First-principles data

Compound  Symmetry  Case  Functional  Remark  Surface energy per unit area [J m⁻²]
CsHgBrI<sub>2</sub>  P2<sub>1</sub>/m  (010) face, 10.1 Å thick film  PET-OMAD-S (machine-learned potential)  -  0.1
ScZrS  P4/nmm  (100) face, 5.4 Å thick film  SG4  doubtful: it includes the strain energy of another functional's geometry  1.4
La<sub>2</sub>ScZn  P4mm  (110) face, 7.5 Å thick film  GGA-PBEsol  -  0.9
Sr<sub>5</sub>AgZn<sub>4</sub>  P4/mmm  (101) face, 11.2 Å thick film  SevenNet-l3i5 (machine-learned potential)  -  0.4
NbW<sub>2</sub>Mo  F-43m  (110) face, 9.0 Å thick film  GGA-PBEsol  -  3.2
Zr<sub>3</sub>Ti<sub>2</sub>Ag  P4/mmm  (110) face, 4.3 Å thick film  HSE  doubtful: it includes the strain energy of another functional's geometry  1.5
Cs<sub>2</sub>PdBi<sub>2</sub>  Cmcm  (010) face, 22.7 Å thick film  GGA-PBEsol  -  0.1
Nb2CN  P-6m2  (11-20) surface, 4.5 Å film  r²SCAN  -  3.0
GeSiC  I4<sub>1</sub>md  (110) face, 5.9 Å thick film  rev-vdW-DF2  doubtful: it includes the strain energy of another functional's geometry  1.8
Sc3CoGa3Sn2  P-62m  (10-10) surface, 18.0 Å film  GGA-PBEsol  -  1.0
Cd<sub>3</sub>SSe<sub>2</sub>  P6<sub>3</sub>mc  (10-10) face, 3.7 Å thick film  r²SCAN  -  0.3
Al<sub>2</sub>Si<sub>2</sub>O<sub>7</sub>  C2/m  (010) face, 12.2 Å thick film  r²SCAN  -  1.3